Crystal & Symmetry & Theory & Remark & Energy of mixing ΔE$_{mix}$ (reference states: AuCuSn$_2$ and AuCuIn$_2$, both in space group P-3m1) [meV per atom] \\
\hline
Au$_2$Cu$_2$InSn$_3$ & P3m1, no. 156 & r2SCAN+D3(BJ)-ATM+SOC & doubtful: it includes the strain energy of another functional's geometry & -11.50 \\
Au$_2$Cu$_2$In$_3$Sn & P3m1, no. 156 & r2SCAN+D3(BJ)-ATM+SOC & doubtful: it includes the strain energy of another functional's geometry & -5.109 \\